crystal, space group, case, functional, mean outward shift of the defect site's first shell of neighbours [Å], largest shift of a host atom [Å]
TiVSi4, P2/c, "neutral titanium vacancy, cell size N_atoms = 24", DFT (LDA), -0.040, 0.135
double perovskite Cs2AgSbCl6, Fm-3m, "neutral Cs vacancy, 30-atom cell", DFT (PBE), 0.054, 0.131
Li2VAlO4, Pmmn, "neutral lithium on the vanadium site, cell size N_atoms = 32", DFT (PBEsol), 0.105, 0.201
K2Hg2BiSb, P-6m2, "neutral mercury on the bismuth site, cell size N_atoms = 24", DFT (PBEsol), -0.045, 0.062
Si2CGe, R3m, "neutral germanium vacancy, cell size N_atoms = 28", DFT (LDA), -0.353, 0.509
YTiGe, P4/nmm, "neutral Ti vacancy, 24-atom cell", DFT (r2SCAN), -0.027, 0.106
ordered WS0.75Se1.25, P3m1, "neutral tungsten vacancy (site 1 of 4), cell size N_atoms = 36", PBE+D3(BJ), -0.081, 0.084
ZnTe, P6_3mc, "neutral zinc vacancy (site 2 of 2), cell size N_atoms = 32", DFT (PBEsol), -0.172, 0.261
PtPd2NiSi4, Pm, "neutral silicon vacancy (site 3 of 4), cell size N_atoms = 32", DFT (PBE), 0.038, 0.110
Li2Ca, Fd-3m, "neutral calcium vacancy, cell size N_atoms = 24", DFT (PBEsol), 0.006, 0.219
ordered Sn0.3Ge0.3Si0.4, Cm, "neutral silicon vacancy (next to 3 Ge and 1 Sn), cell size N_atoms = 30", DFT (PBE), -0.271, 0.746
Ge6Si5C, P3m1, "neutral Ge-on-Si antisite (site 5 of 5), 36-atom cell", DFT (PBEsol), 0.036, 0.044
SiC7, P-42m, "neutral silicon vacancy, biaxially strained by +0.8% in the (001) plane, cell of 32 atoms", DFT (PBE), -0.028, 0.059
TaTi3Si4, Pmmm, "neutral silicon vacancy (site 2 of 2), cell size N_atoms = 32", DFT (PBEsol), -0.029, 0.115
ordered LaI1.5Br1.5, P3, "neutral bromine on the iodine site, cell size N_atoms = 24", DFT (PBEsol), -0.023, 0.060
AuGaAl, I-4m2, "neutral Ga-on-Au antisite, under +4.5% of biaxial strain in the (001) plane, 24-atom cell", DFT (PBEsol), 0.039, 0.083
CdCu3O4, P3m1, "neutral copper vacancy (site 3 of 3), cell size N_atoms = 32", DFT (PBE), 0.230, 0.289
ordered Sn0.5Ge0.5, P-3m1, "neutral tin vacancy (next to 4 Ge), cell size N_atoms = 32", DFT (r2SCAN), -0.165, 0.483
ordered Mg0.5Zn0.5GeO3, R3, "neutral magnesium on the germanium site (site 2 of 2), cell size N_atoms = 40", DFT (PBE), 0.122, 0.252
PtCoO2 delafossite, -, "neutral platinum vacancy, cell size N_atoms = 28", DFT (PBE), 0.075, 0.075
PbGe7, P3m1, "neutral Pb vacancy, 32-atom cell", DFT (PBEsol), -0.659, 0.793
chalcopyrite LiInTe2, I-42d, "neutral indium vacancy, cell size N_atoms = 32", DFT (PBE), -0.129, 0.145
ordered Sn0.1Si0.4Ge0.5, Cm, "neutral silicon on the germanium site (site 4 of 5), cell size N_atoms = 30", DFT (LDA), -0.036, 0.037
Ge2Si5C, Pm, "neutral carbon vacancy, cell size N_atoms = 32", DFT (PBE), -0.212, 1.930
ordered Ge0.625Si0.375, Cm, "neutral germanium vacancy (site 2 of 5), cell size N_atoms = 32", DFT (r2SCAN), -0.113, 0.322
KLiHfN2, Pmm2, "neutral hafnium vacancy, cell size N_atoms = 30", DFT (PBE), 0.398, 0.849
Sc4AlInN6, Cmmm, "neutral nitrogen vacancy (site 2 of 4), cell size N_atoms = 24", DFT (PBE), 0.029, 0.281
sulvanite-type Cu3TaSe4, P-43m, "neutral copper vacancy, cell size N_atoms = 32", DFT (r2SCAN), 0.018, 0.047
ordered PbHf0.5Ti0.5O3, I4mm, "neutral oxygen vacancy (next to 1 Ti), cell size N_atoms = 30", DFT (PBE), 0.392, 0.392
Pt3S2Se4, P3m1, "neutral sulfur vacancy (site 1 of 2), cell size N_atoms = 36", PBE+D3(BJ), 0.043, 0.181
Ba2ScTaO6, P4/mmm, "neutral oxygen vacancy (next to 2 Sc), cell size N_atoms = 30", DFT (PBE), 0.097, 0.164
ordered In0.5Ga0.5S0.75Se0.25, P3m1, "neutral gallium vacancy (site 2 of 2), cell size N_atoms = 32", PBE+D3(BJ), -0.538, 1.218